With r²SCAN, we obtain for Sc4Rh3Pd (P4/mmm) (remark: metallic, and in good metals electrons carry most of the heat) a B/G of 2.78, a longitudinal speed of sound of 5.35 km/s, a S-wave velocity VS of 2.64 km/s, a Debye sound velocity vD of 2.96 km/s, a T_Debye of 344 K and a theoretical minimum κL of 0.90 W m⁻¹ K⁻¹.